Simulation summary

clean InAs(110) slab, O atom (in OH; bonded to H, and to In of the surface) of the adsorbed product of the step H2O → OH* + H* (H2O dissociates at a bond to H), coverage 0.64 per nm²; r²SCAN ΔSCF on r²SCAN+rVV10 geometries (remark: not checked against measurements; the product may have lower forms); core-level O 1s binding-energy shift (relative to O bonded to 2 H in gaseous H2O): -5.42 eV; initial-state part of the O 1s shift (relative to O bonded to 2 H in gaseous H2O): -1.32 eV; final-state (screening) part of the O 1s shift (relative to O bonded to 2 H in gaseous H2O): -4.10 eV
non-crystalline W36Si54C10, melt-quenched; r²SCAN on PBEsol geometries (remark: a learned potential made the glass); rough share of the projected density of states at the Fermi level (on W): 83 %; rough share of the projected density of states at the Fermi level (on Si): 14 %; rough share of the projected density of states at the Fermi level (on C): 3 %
amorphous InGaZnO4 cooled from the melt at 3 K/ps, O atom (neighbours Zn at 2.00 Å (which has 5 O), Zn at 2.02 Å (5 O), Zn at 2.05 Å (4 O), In at 2.18 Å (5 O)), defect-free, quenched sample 5, 1 eV broadening, energy scale calibrated to ZnO's measured peak; r²SCAN with half a core hole (remark: not checked against measurements; a learned potential made the glass); peak cross-section of the O K-edge absorption (1st of 3 peaks): 0.96 Mb; peak cross-section of the O K-edge absorption (2nd of 3 peaks): 1.14 Mb; peak cross-section of the O K-edge absorption (3rd of 3 peaks): 0.48 Mb
non-crystalline Ti45W30N25, melt-quenched, atoms at rest; PBEsol + Kubo-Greenwood (remark: the same calculation in r2SCAN missed its lab check on glasses; its elements have begun to separate, so it may depend on the cell's size; a learned potential made the glass); residual resistivity: 173 μΩ cm